Simulation summary

CoSi₂ in #225, randomly placed Cu atoms on Co sites, 2.9 per 100 lattice sites, or 9% of the Co sites
functional: DFT-PBEsol
shortest Cu–Cu distance: 3.78 Å
d_min(Cu–Co): 3.74 Å
d_min(Cu–Si): 2.34 Å
shortest Co–Co distance: 3.74 Å
d_min(Co–Si): 2.25 Å
shortest Si–Si distance: 2.59 Å